With DD-r2SCANH, we obtain for Cu substituting for Ag in AuAgC4N4 (P2/c) (1 in 4) a calculated largest gap near E_F of 4.800 eV and a calculated HOMO-LUMO gap of 4.800 eV.

With DFT (r2SCAN), we obtain for a substitutional Lu impurity at the Yb site (Lu_Yb) (3-fold site) in Yb5Cu2Cd (Fmmm, No. 69) (1/20 substitution) an electronic DOS in a window of about ±0.4 eV centered on the Fermi energy of 0.592 states/eV per atom.

With DFT (r2SCAN), we obtain for a substitutional Au impurity at the In site (Au_In) in YInO3 (P63cm, No. 185) (1/6 substitution) a substitution energy E_sub of 4.91 eV.

With vdW-DF, we obtain for the (1 0 0) facet of Co2AgCu (I4/mmm, No. 139) (film thickness 5.3 Å) (remark: doubtful) an electronic DOS in a window of about ±0.2 eV centered on the Fermi energy of 1.251 states/eV per atom and a spin polarization near E_F of -74.23 %.

Calculations on BaTlAs (P3m1) with DFT (PBEsol) yield a heat of formation of -0.71 eV atom⁻¹.

With DFT (PBEsol), we obtain for the (1 0 1) facet of AuAl (P4/nmm, No. 129) (film thickness 8.8 Å) a vacuum work function of 4.34 eV.

Calculations on Rh2Te (P31m, No. 157) with MGGAC yield an electronic DOS in a window of about ±0.4 eV centered on the Fermi energy of 0.573 states/eV per atom.

Calculations on Zr3SnN (Cmcm, No. 63) with PET-OMAD-S (machine-learned potential) yield a softest optical mode frequency at q = 0 (negative if unstable) of 94.20 cm⁻¹.

With DFT (r2SCAN), we obtain for Pt substituting for Ta in rock-salt TaC (Fm-3m) (1 in 16) a substitution energy E_sub of 5.61 eV.

With PET-OMat-S (machine-learned potential), we obtain for Rb2YScS4 (P-3m1) (remark: without LO-TO splitting) a highest-frequency Γ mode without LO–TO splitting of 328 cm⁻¹.

With DFT (r2SCAN), we obtain for Zn substituting for Al in Ba2Al (I4/mmm) (1 in 9) (remark: doubtful) a substitution energy E_sub of -0.23 eV.

Calculations on the (1 1 0) facet of MgPtCuIn (F-43m, No. 216) (film thickness 11.2 Å) with DFT (r2SCAN) yield a surface energy of 1.02 J/m^2.